Computed values

r2SCAN+rVV10 gives the rearranged F,NH-containing a-Si3N4 surface after replacement of 5.2 N per nm² by 3 F per N (simulation cell with a 1.16 nm² cross-section parallel to the surface) (remark: a rebuilt layer, which a real surface needn't reach; one patch of a glass that a learned potential made) a LUMO level of the upper half of the slab relative to vacuum of -1.99 eV.
HSE06 on r2SCAN geometries gives an H atom (of a hydroxyl; nearest O at 0.971 and 2.42 Å; its O has Zn at 1.94 Å (which has 4 O), Zn at 2.04 Å (4 O), Zn at 2.14 Å (4 O)) at an O vacancy holding two H (charge +2; as one H on metal and a hydroxyl; the missing O was bonded to 1 Ga and 3 Zn; nearest metals Ga at 1.7 Å, Zn at 2.1 Å, Zn at 2.3 Å, Zn at 2.9 Å and Ga at 3.4 Å) in amorphous ternary oxide containing gallium and zinc in a mole ratio of 1 to 2 (remark: such values missed their lab check, which had only other elements; a learned potential made the glass) a C_Q(²H) of 0.282 MHz and an asymmetry η_Q of the quadrupole coupling tensor of 0.06.
HSE06 ΔSCF on r2SCAN+rVV10 geometries gives an F atom (bonded to Si of the surface; F-surface Si 1.61 Å) of reacted F2 (split into 2 × F (on Si)) on (100)-oriented Si0.5Ge0.5 in the 2×1 dimer reconstruction with one chemisorbed Cl at every dimer atom (θ = 0.82 nm⁻²) (remark: one random arrangement of the alloy; other products may be lower) a F 1s binding energy (referenced to the vacuum level of the adsorbate-free surface, calibrated to one measured line) of 691.08 eV.
r2SCAN predicts that a F–F defect pair (F_i–F_i) in wurtzite GaN (charge -1, Cs symmetry, local vibrational mode: the highest of 4 found about its light atoms, in a phonon gap) has a fraction of the mode's kinetic energy on one N atom 2.29 Å from the defect F atom of 0.53, a mode kinetic energy fraction on the defect F with the shorter nearest-neighbor F–Ga distance of 0.12 and a proportion of the vibrational mode's kinetic energy carried by the defect F with the larger separation from its closest Ga of 0.11.
r2SCAN gives an O atom (neighbours Ga at 1.81 Å (which has 4 O), Ga at 1.86 Å (4 O), In at 2.12 Å (6 O); 2.06 Å from the defect) at an O vacancy (charge +2; the missing O was bonded to 1 In and 2 Ga; nearest metals Ga at 2.3 Å, Ga at 2.4 Å, In at 2.6 Å, Zn at 2.8 Å and Ga at 3.1 Å) in amorphous mixed oxide of indium, gallium and zinc in the atomic proportions 2:3:1 (remark: such values missed their lab check; a learned potential made the glass; includes a lasting rearrangement of the glass) a ¹⁷O quadrupole coupling C_Q (eQV_zz/h) of 5.00 MHz and an asymmetry η_Q of the quadrupole coupling tensor of 0.51.
r2SCAN predicts that a surplus Mo atom in BPSG with three B and two P atoms per 14 Si atoms (averaged over the lowest-energy site in each cell) (remark: not checked against measurements; the glass is a bond-switching model) has an ε(2+/3+) − E_v of 0.20 eV, an ε(+/2+) − E_v of 2.30 eV and an ε(0/+) − E_v of 2.38 eV.
r2SCAN on HSE06 geometries gives a Si dopant on a B site (Si_B) in cubic BN [F-43m, #216] (q = 0, S = 1/2, approximately C_3v symmetry) (remark: this charge is never the stable one; the cell is far too small for this state) an integrated spin density summed over all B sites of 0.71 electrons, an integrated spin density summed over all N sites of 0.25 electrons and an integrated spin density summed over all Si sites of 0.04 electrons.
r2SCAN+rVV10 gives an isolated Al2O3(010) slab of 10 cation layers built from the θ phase (C2/m) (3 adsorbed HF per face per 64 Å² surface unit cell, indices based on a 11.8 × 2.9 × 5.6 Å unit cell) (remark: not checked against measurements; sensitive to the arrangement of H; the k-mesh can miss a band edge) a VBM depth below the mean vacuum level of the two faces of 8.28 eV, a mean electron affinity of the two faces of 3.04 eV and a calculated bandgap energy (counting any surface states) of 5.24 eV.